Simulation summary

Crystal, Space group, Method, Relative mass increase Δm/m0 for the first Cu uptake step [%]
Y3Zr2N4, P-3m1, r2SCAN, 5.9
AlY4N3, P63/mmc, r2SCAN, 15.0
Y4HfN5, I4, r2SCAN, 7.0